Calculated properties

Q: What does ωB97M-V/C-PCM//B3LYP-D4 give for HCl-mediated Ga–O bond scission in the Ga2O3 model cluster Ga(OH)F(H2O)-OGa(OH)2(H2O) in water (3 further explicit waters, etchant at 1 mol/L, its parts already together, a path on which the metal first binds the new group) (remark: this method missed its lab check; the change with temperature is unreliable; the metal has fewer neighbors than in many solids, so may react far more easily than its film; the metal may hold too few waters; ωB97M-V's barriers on metals are below measured ones; forms with a further bridge, which can be much lower, were left out)?
A: The log10(k_Eyring/s⁻¹) per bond at 80 °C with 1 mol/L pre-associated etchant is 5.0.